Simulation summary

When Zr on B's site in h-BN (P63/mmc) is calculated with DD-RSH-CAM (remark: this method missed its lab check), the most positive stable charge state is 1 e and the minimum stable charge state is -2 e.

We ran r2SCAN with HSE06 band edges on an erbium dopant on a carbon site in 4H-silicon carbide (P63mc, no. 186) (on the 2a site with 4 Si neighbours at a mean 1.89 Å) (remark: a further charge may be stable; a charge may not be stable; this method missed its lab check) and found that its most positive stable charge state is 5 e.

When P on Mg's site in MgO (Fm-3m) is calculated with r2SCAN with HSE06 band edges (remark: a further charge may be stable), the most positive stable charge state is 3 e and the minimum stable charge state is 1 e.

When interstitial Ar in alpha-Si3N4 (P31c) is calculated with DD-RSH-CAM (remark: the carriers may be the host's own; a lower state may be missing; this method missed its lab check), the most positive stable charge state is 0.00 e.

When lithium at an interstitial site in wurtzite beryllia (P63mc, no. 186) is calculated with r2SCAN with HSE06 band edges (remark: a lower state may be missing; a further charge may be stable), the most positive stable charge state is 1 e and the minimum stable charge state is 0.00 e.

When Al on Hf's site in HfO2 (Pca21) is calculated with r2SCAN with HSE06 band edges (remark: a further charge may be stable; this method missed its lab check), the most positive stable charge state is 1 e and the minimum stable charge state is -1 e.

When a silicon dopant on an oxygen site in ordered Hf0.5Zr0.5O2 (P-1, no. 2) (an ordered alloy, on the 2i site with 1 Hf + 2 Zr + 1 O neighbours at a mean 2.20 Å) is calculated with r2SCAN with HSE06 band edges (remark: a further charge may be stable), the most positive stable charge state is 6 e and the minimum stable charge state is -2 e.

When NO on S's site in free-standing monolayer 2H-MoS2 is calculated with dielectric-dependent range-separated hybrid r2SCAN (remark: the same atoms are lower as another defect), the maximum stable charge state is 1 e and the lowest stable charge state is -1 e.